Calculated properties

H at an interstitial site (H_i) in bixbyite In2O3 (charge +1) was studied in PBEsol, where its distance between H and its 3rd closest In neighbor equals 2.62 Å and its H–In stretching force constant for the 3rd nearest In atom equals 1.6 eV/Å².
Within optB88-vdW//rev-vdW-DF2, the decomposition of surface-bound CH3CH2CH2 to surface-bound CH3CHCH2 and hydrogen adatom on Mo(111) (remark: not checked against measurements) is found to have a reaction energy at infinite separation of the adsorbed species of -0.36 eV.
Zr on Hf's site in monoclinic HfO2 (P21/c) (charge -1, spin 1/2, about C1 symmetry, nucleus: Zr with 7 O at 2.11 to 2.30 Å, part of the defect and with the most spin) was studied in r2SCAN on HSE06 geometries (remark: hardly checked against measurements for such a metal; the orbital term is left out, and may be large; the isotropic part lacks core polarization; in a test radical the isotropic part was over 25% off the all-electron value), where its ⁹¹Zr anisotropic hyperfine coupling constant b (A∥ = a + 2b) equals -10.7 MHz.
gaseous LaCl2 (name: lanthanum dichloride) was studied in ωB97M-V//ωB97X-D3(BJ), where its vertical ionization energy equals 5.95 eV.
Within optB88-vdW//rev-vdW-DF2, dissociation of adsorbed Al(C2H5)2I into Al(C2H5)2* and I* on Al-terminated θ-CuAl2(001) (remark: the same calculation in rev-vdW-DF2 missed its lab check; the top lies below the separated reactants or products) is found to have an activation barrier relative to the adsorbed reactant of 0.17 eV and an E_TS relative to the gas-phase reactant of -1.47 eV.
Within r2SCAN+rVV10, a C atom (in C2CoNO3; bonded to O and Co, and to 2 Ru and Al of the surface) of reacted Co(CO)3(NO) (split into C2CoNO3 (on Al and Ru) and CO (on Ru)) on clean RuAl(110) surface (coverage 1.00 per nm²) (remark: other products may be lower) is found to have a bond length d(C-O) of 1.22 Å, a bond length d(C-Co) of 1.92 Å, a shortest C(adsorbate)–Ru(surface) bond length of 1.97 Å, a longest C–Ru(surf) bond length of 2.44 Å, an adsorbate–substrate bond distance d(C–Al) of 2.35 Å and a vertical distance above the highest heavy atom of the adsorbate-free surface of 1.6 Å.
Within transition-state theory on r2SCAN+rVV10, the reaction [C6H5N]H* + MoCl5 → [C6H5N]MoCl4* + HCl at a full inhibitor layer of aniline (bound by aniline → C6H6N* + H*; 1.4 per nm²), less one molecule per cell, on dehydrated amorphous SiO2 with 1.4 free OH groups per nm² and strained, exposed Si atoms (1.45 nm² cell, gas at 10 Pa) (remark: not checked against measurements; one patch of a glass that a learned potential made; the slab has a lower form; with estimated vibrations) is found to have a log10 of the site-normalized net reaction rate in s⁻¹ at 250 °C, with competing channels neglected of -10.2, a log10 of the site-normalized net reaction rate in s⁻¹ at 400 °C, with competing channels neglected of -8.0 and a log10 of the site-normalized net reaction rate in s⁻¹ at 550 °C, with competing channels neglected of -6.6.
polar orthorhombic (Pca21) Hf0.25Zr0.75O2 with Y on 12.5% of the cation sites and compensating vacancies on 3.12% of the O sites (stress-free, one quasi-random Zr21Hf7Y4O62 cell) was studied in r2SCAN+rVV10 (remark: a more distorted form of the stress-free polar phase is lower), where its cell volume normalized per cation site equals 34.39 Å^3 and its average anion off-centering along the polar direction, relative to the fluorite sites equals 0.232 Å.
N atom adsorbed on Ru(0001) at a NH precoverage of 9.8 nm⁻² (1.02 nm² cell) was studied in optB88-vdW//rev-vdW-DF2 (remark: the same calculation in rev-vdW-DF2 missed its lab check on clean surfaces), where its formation energy ΔE_f with respect to gaseous NH3 and H2 equals 0.85 eV and its change in adsorbate binding energy from the clean surface (positive = weakened, negative = strengthened) equals 1.23 eV.
Within LDA, Sr-doped rutile TiO2 with 1 Sr replacing Ti and 1 O vacancy per 8 formula units (lowest arrangement found, stress-free, space group Cm, the ideal rutile cell's axes a ≤ b, single domain at 0 K and fixed strain) (remark: the same calculation in r2SCAN+rVV10 missed its lab check; the cell is polar, so this may be a frozen ferroelectric's response; its symmetry isn't settled; undoped rutile TiO2 comes out much too soft) is found to have a secant permittivity along b between ±1 MV/cm of 30.4, a ΔP_b at 1 MV/cm (stiffer polarity) of 2.50 μC/cm2, an energy storage density at 1 MV/cm along b, in the stiffer direction of 1.03 J/cm³, a field-induced polarization at 1 MV/cm along b in the softer sense of 2.71 μC/cm2 and a b-axis energy storage density (ESD) at 1 MV/cm in the softer sense of 1.11 J/cm³.
Within ωB97X-D3(BJ), gaseous Ge(NMe2)⁻ (triplet, anion of: (dimethylamido)germanium) (remark: a ground state's spin is unsure) is found to have an internuclear separation R(Ge–N) of 1.941 Å.
Within B2GP-PLYP-D3(BJ)//ωB97X-D3(BJ), dissociative electron attachment to gas-phase B2Cl4 yielding Cl⁻ and BCl2BCl (parent molecule: diboron tetrachloride) (remark: not checked against measurements) is found to have a thermodynamic threshold (T = 0 K) of 1.18 eV.